When a surface Hf atom (bonded to 3 O and 4 F, and to O of the adsorbate; 2.1 Å below the adsorbate-free surface's top heavy atom) beside intact adsorbed EtOH on fluorinated m-HfO$_2$($\bar{1}$11) slab with 18.3 F atoms per nm² of surface (coverage 0.76 per nm²) is calculated with r2SCAN ΔSCF on r2SCAN+rVV10 geometries (remark: its lab check passed, but had no case like this; the surface is metastable, as it has a lower form; a bond of the surface opens; less sure for a transition metal in a compound), the Hf 4f7/2 CLS relative to the substrate component is 1.00 eV, the Hf 4f7/2 XPS shift due to initial-state effects, measured from the substrate's own peak is 0.75 eV and the final-state component of the Hf 4f7/2 CLS (referenced to the substrate line) is 0.25 eV.
When a Hf atom (bonded to 4 O, and to N of the surface) of intact adsorbed Hf(OEt)4 on β-Si3N4(0001) with 6.0 NH2 and 6.0 NH per nm² (coverage 0.67 per nm²) is calculated with r2SCAN ΔSCF on r2SCAN+rVV10 geometries (remark: not checked against measurements; less sure for a transition metal in a compound), the core-level Hf 4f7/2 binding-energy shift (relative to Hf bonded to 4 O in gaseous Hf(OEt)4) is -1.25 eV, the initial-state part of the Hf 4f7/2 shift (relative to Hf bonded to 4 O in gaseous Hf(OEt)4) is -0.36 eV and the final-state (screening) part of the Hf 4f7/2 shift (relative to Hf bonded to 4 O in gaseous Hf(OEt)4) is -0.89 eV.